Al2AsSb in #3 by SCAN => calculated widest band gap in the vicinity of the Fermi level 1.373 eV, calculated occupied-unoccupied gap 1.373 eV